Calculated properties

Within r²SCAN+rVV10, W3Se2Te4 (space group P-6m2) (+1% biaxial strain in the (0001) plane) is found to have a cell volume per atom of 25.2 A^3/atom.
Mg2Ge5ZnO8 (space group P4mm) was studied in LDA, where its cell volume per atom equals 13.1 A^3/atom.
C4H15B11Br6Pb (space group P-1) was studied in PET-MAD-S 1.6+D3(BJ) (machine-learned potential) (remark: without LO-TO splitting), where its ω_max(Γ) equals 3191 1/cm.
Within r²SCAN+rVV10, trigonal TiSn2Pt2Se10 (space group P3m1, trigonal) is found to have an E_form of -0.60 eV atom⁻¹.
CrMn2Pt (space group Fm-3m) was studied in PET-OMat-S (machine-learned potential), where its arithmetic mean of the Voigt and Reuss shear moduli equals 28.52 GPa, its Hill-averaged Young's modulus equals 80.26 GPa, its C11 equals 145.7 GPa, its C12 equals 143.5 GPa, its C44 equals 89.97 GPa and its νH equals 0.407.
Within rVV10, triclinic C6F8O4 (space group P-1, triclinic) (pressure: 4.5 GPa) is found to have a cell volume per atom of 9.9 A^3/atom.
hexagonal Sc4GaC2Bi (space group P-6m2, hexagonal) was studied in BEEF-vdW, where its E_form equals -0.63 eV atom⁻¹.
Within HSE06@PBE, α-CsPbI3 (space group Pm-3m) is found to have a computed E_gap of 1.78 eV.
Within HSE06, Zn4Cd6SeSTe8 (space group P1) (+1% biaxial strain in the (001) plane, other dimensions held) is found to have a computed smallest direct gap of 1.585 eV.
BaCaSeTe (space group R3m) was studied in PET-OMAD-S+D3(BJ) (machine-learned potential), where its cell volume per atom equals 31.6 A^3/atom.
Within rVV10, tetragonal CO2 (space group P4_2/mnm, tetragonal) is found to have a lowest optical phonon frequency at Γ (imaginary shown as negative) of 101.2 1/cm.
monoclinic C14H24Pb2 (space group C2/m, monoclinic) was studied in r²SCAN+rVV10+SOC (remark: doubtful), where its reciprocal of the direction-averaged inverse hole effective mass equals 4.870 m_e.
orthorhombic Fe7Pt (space group Cmmm, orthorhombic) was studied in EAM (force field), where its lowest optical phonon frequency at Γ (imaginary shown as negative) equals 40.03 1/cm.
orthorhombic SrCaCuO2F2 (space group Cmcm, orthorhombic) (lattice parameters set to SrPbCuO2F2 values) was studied in r2SCAN, where its bulk modulus K equals 70 GPa.
orthorhombic Sr2Si3 (space group Cmcm, orthorhombic) was studied in r2SCAN, where its cell parameter a equals 4.773 Å, its b equals 25.68 Å, its unit cell dimension c equals 4.015 Å, its D_calc equals 3.502 g/cm3, its average nearest-neighbor distance equals 2.746 Å and its distance from silicon to the closest atom in its first coordination shell equals 2.347 Å. As measured, Sr2Si3 (phase not stated) has a density of 3.197 g/cm³ (X-ray).
Within HSE06+D3, monoclinic C2H6Zn (space group P2_1/c, monoclinic) (pressure: 2 GPa) is found to have a cell parameter a of 3.723 Å, a b of 6.634 Å, a unit cell dimension c of 7.048 Å, a D_calc of 2.081 g/cm3 and an average nearest-neighbor distance of 1.184 Å.
orthorhombic LaNi (space group Cmcm, orthorhombic) (under biaxial strain of -1% in the (001) plane) was studied in PBEsol, where its cell volume per atom equals 21.5 A^3/atom.
thortveitite-type Sc2Ge2O7 (space group C2/m) was studied in r2SCAN, where its computed E_gap equals 5.06 eV.
LiLu2NbO6 (space group P21/c) (+0.8% biaxial strain in the (010) plane) was studied in r2SCAN, where its CBM effective mass equals 1.39 m_e.
Within rev-vdW-DF2, trigonal Mo2VSe2Te4 (space group P3m1, trigonal) (under biaxial strain of +2% in the (0001) plane) is found to have a magnetization M of 0.10 Bohr magnetons per atom.
Within r2SCAN, orthorhombic CoNi4Cu3 (space group Cmmm, orthorhombic) (lattice parameters set to CoNi4Ag3 values) is found to have a DOS near EF (about ±0.2 eV) of 0.916 states/eV per atom, a spin polarization ratio near the Fermi energy of -67.39 % and a maximum site-projected spin moment of 2.233 μB.
trigonal W3TaS2Se4Te2 (space group P3m1, trigonal) was studied in r²SCAN+D3(BJ), where its cell parameter a equals 3.361 Å, its unit cell dimension c equals 52.43 Å, its D_calc equals 8.858 g/cm3 and its average nearest-neighbor distance equals 2.541 Å.
monoclinic Hf2ZrTiN4 (space group C2/m, monoclinic) was studied in MACE-MPA-0 (machine-learned potential), where its cell volume per atom equals 11.4 A^3/atom.
Within MN15-L, rhombohedral SrPbF6 (space group R-3, rhombohedral) is found to have a CBM effective mass of 0.67 m_e.